When Ta2GaC MAX phase (space group P63/mmc) (+1.5% uniaxial strain along [1-100]) is calculated with r2SCAN meta-GGA, the c is 13.48 Å, the density ρ is 12.88 g cm⁻³, the nearest-neighbor distance averaged over all atoms is 2.335 Å, the shortest center-to-vertex distance in the C coordination polyhedron is 2.178 Å, the distance from carbon to the furthest atom in its first coordination sphere is 2.191 Å and the average transverse strain is -0.407 %. When unstrained Ta2GaC (P63/mmc) is measured, c = 13.57 Å (X-ray diffraction) and the density is 13.05 g/cm³ (theoretical density from lattice parameters). When LaZn3O4 (space group Pm-3n, No. 223) is calculated with SevenNet-0 (machine-learned potential), the bulk modulus K is 130 GPa.